Simulation summary

* PbS (#186), -1% equibiaxial strain in (0001): rev-vdW-DF2 (remark: doubtful: the gap is so narrow that the bands may be inverted) directional harmonic mean hole mass ⟨1/mh*⟩⁻¹ 0.231 m_e; vs measured: unstrained PbS (Fm-3m): hole mass 0.1 m_e